First-principles data

crystal; symmetry; method; E_f [eV/atom]
KSbS2; Cc; r2SCAN+rVV10; -0.8
AcNbO4; I4_1/a; DFT-r2SCAN; -3.4